Compound  System  Theory  Remark  Result
bilayer of WSiGeN4 (N-Ge-N-W-N-Si-N from the bottom) on WSi2N4 sliding from AbBcBbA BcCaCcB to AbBcBbA CaAbAaC stacking  stacking notation starts at the bottom, capitals mark anions, common in-plane lattice imposed on the layers  rev-vdW-DF2  not checked against measurements  lattice constant 2.933 Å; change in the electrostatic potential step (vacuum above minus below) -219.8 mV; switchable 2D polarization (half the magnitude of the change in the vertical dipole per area) 0.973 pC/m; peak interlayer shear stress (out of AbBcBbA BcCaCcB stacking) 547 MPa
WSSe (S-W-Se upward) sliding atop WSSe (Se-W-S upward) from AbA BcB to AbA CaC stacking  ε_biaxial = +2%, registry given bottom first, anions in caps  r2SCAN+rVV10  not checked against measurements  lattice constant (fixed at the lone layer's with this strain) 3.301 Å; magnitude of the electrostatic potential step across a lone WSSe layer on this lattice 0.696 V; change in the electrostatic potential step (vacuum above minus below) 138.4 mV; switchable 2D polarization (half the magnitude of the change in the vertical dipole per area) 0.613 pC/m; interlayer binding energy 21.13 meV/Å²; sliding barrier 16.33 meV per unit cell
bilayer of α-In2Se3-type In2Te3 (fourfold side up) on α-In2Se3-type In2Te3 (fourfold side down) sliding from AbBcA BcAaB to AbBcA CaBbC stacking  stacking notation starts at the bottom, capitals mark anions  rev-vdW-DF2  not checked against measurements; a layer's own planes slip at some shifts, so it may keep its form only by symmetry  lattice constant (fixed at the lone layer's) 4.347 Å
MoSSe (S-Mo-Se upward) sliding atop MoSSe (Se-Mo-S upward) from AbA BcB to AbA CaC stacking  ε_biaxial = -4%, registry given bottom first, anions in caps  optB86b-vdW  not checked against measurements  lattice constant (fixed at the lone layer's with this strain) 3.096 Å; change in the electrostatic potential step (vacuum above minus below) 119.4 mV; switchable 2D polarization (half the magnitude of the change in the vertical dipole per area) 0.529 pC/m; 2D elastic constant C11 of one layer 172.1 N/m; 2D elastic constant C12 of one layer 35.6 N/m
single quintuple layer of In₂S₂Se in the α-In₂Se₃ type with S-In-Se-In-S atomic sheets from the bottom  relaxed from polar initial positions, fourfold metal on the lower side, sixfold on the upper  r²SCAN  not checked against measurements; another form is lower than the polar one  lattice constant 3.932 Å; thickness between its outer atomic planes 6.53 Å; height of the middle anion above the metals' mean 0.389 Å; out-of-plane 2D polarization (positive upward) -12.92 pC/m; electrostatic potential step (vacuum above minus below) -1.459 V
WSi₂N₄ homobilayer, layers parallel, sliding from AbBcBbA BcCaCcB into AbBcBbA CaAbAaC stacking  out-of-plane pressure of 2 GPa, stacking labeled bottom to top, anions in uppercase  DFT-LDA  not checked against measurements  lattice constant (fixed at the lone layer's) 2.885 Å; change in the electrostatic potential step (vacuum above minus below) -443.1 mV; switchable 2D polarization (half the magnitude of the change in the vertical dipole per area) 1.961 pC/m; sliding barrier 18.40 meV per unit cell; sliding barrier per area 2.553 meV/Å²; peak interlayer shear stress 768 MPa
two α-In₂Se₃-type In₂S₃ layers, the upper one fourfold side down and the lower one fourfold side up, sliding from AcBbA BcCaB to AcBbA CaAbC stacking  out-of-plane pressure of 2 GPa, stacking labeled bottom to top, anions in uppercase  optB86b-vdW  not checked against measurements; a layer's own planes slip at some shifts, so it may keep its form only by symmetry  lattice constant (fixed at the lone layer's) 3.882 Å; change in the electrostatic potential step (vacuum above minus below) -31.2 mV; switchable 2D polarization (half the magnitude of the change in the vertical dipole per area) 0.138 pC/m
a CuInP2S6-type monolayer of AgAlP2Se6  relaxed from a polar start, dipole pointing up  r2SCAN+rVV10  it has no polar well  lattice constant 6.346 Å
parallel-oriented bilayer of CaI₂ undergoing interlayer sliding from AbC AbC to AbC BcA order  stacking notation starts at the bottom, capitals mark anions  optB86b-vdW  not checked against measurements  lattice constant (fixed at the lone layer's) 4.447 Å
bilayer of GaSe-type GaInS2 (S-In-Ga-S from the bottom) on HfSe2 sliding from AbC AbbA to AbC BccB stacking  stacking notation starts at the bottom, capitals mark anions, common in-plane lattice imposed on the layers  rev-vdW-DF2  not checked against measurements  lattice constant 3.734 Å; change in the electrostatic potential step (vacuum above minus below) -39.8 mV; switchable 2D polarization (half the magnitude of the change in the vertical dipole per area) 0.176 pC/m
an antiparallel bilayer of CdCl2 on SnSe2 sliding from AbC AcB to AbC BaC stacking  sites lettered from the bottom, anions in capitals, strained to a common lattice  DFT-LDA  not checked against measurements  lattice constant 3.763 Å; change in the electrostatic potential step (vacuum above minus below) -7.3 mV; switchable 2D polarization (half the magnitude of the change in the vertical dipole per area) 0.032 pC/m; sliding barrier (out of AbC AcB stacking) 13.98 meV per unit cell; sliding barrier per area (out of AbC AcB stacking) 1.140 meV/Å²; sliding barrier (out of AbC BaC stacking) 12.14 meV per unit cell
parallel bilayer of CdI2-type PbBr2 sliding from AbC AbC to AbC BcA stacking  stacking notation starts at the bottom, capitals mark anions  r2SCAN+rVV10  -  lattice constant (fixed at the lone layer's) 4.375 Å
4-layer GaSe stack with AbbA BccB AbbA BaaB stacking  stacking notation starts at the bottom, capitals mark anions  rev-vdW-DF2  not checked against measurements  lattice constant (fixed at the lone layer's) 3.783 Å; electrostatic potential step (vacuum above minus below) 0.3 mV; out-of-plane 2D polarization (positive upward) 0.003 pC/m
a parallel bilayer of CdI2-type ZnBr2 on ZrS2 sliding from AbC AbC to AbC BcA stacking  sites lettered from the bottom, anions in capitals, strained to a common lattice  optB86b-vdW  not checked against measurements  lattice constant 3.684 Å; change in the electrostatic potential step (vacuum above minus below) -38.5 mV; switchable 2D polarization (half the magnitude of the change in the vertical dipole per area) 0.170 pC/m
a parallel bilayer of MoSi2N4 sliding from AbBcBbA BcCaCcB to AbBcBbA CaAbAaC stacking  at -2% biaxial strain, sites lettered from the bottom, anions in capitals  rev-vdW-DF2  not checked against measurements  lattice constant (fixed at the lone layer's with this strain) 2.845 Å; change in the electrostatic potential step (vacuum above minus below) -214.7 mV; switchable 2D polarization (half the magnitude of the change in the vertical dipole per area) 0.950 pC/m; peak interlayer shear stress 419 MPa; 2D elastic constant C11 of one layer 604.7 N/m; 2D elastic constant C12 of one layer 191.9 N/m
antiparallel bilayer of GaSe-type AlS on GaS sliding from AbbA BaaB to AbbA CbbC stacking  stacking notation starts at the bottom, capitals mark anions, common in-plane lattice imposed on the layers  rev-vdW-DF2  not checked against measurements  lattice constant 3.583 Å; change in the electrostatic potential step (vacuum above minus below) 26.3 mV; switchable 2D polarization (half the magnitude of the change in the vertical dipole per area) 0.116 pC/m; peak interlayer shear stress (out of AbbA BaaB stacking) 272 MPa
antiparallel bilayer of CdI2-type ZnBr2 on ZrSe2 sliding from AbC AcB to AbC BaC stacking  stacking notation starts at the bottom, capitals mark anions, common in-plane lattice imposed on the layers  DFT-LDA  not checked against measurements  lattice constant 3.685 Å
a 6-layer stack of WS2 in AbA BcB CaC AbA BcB AbA stacking  sites lettered from the bottom, anions in capitals  optB86b-vdW  not checked against measurements  lattice constant (fixed at the lone layer's) 3.168 Å; electrostatic potential step (vacuum above minus below) -172.9 mV; out-of-plane 2D polarization (positive upward) -1.531 pC/m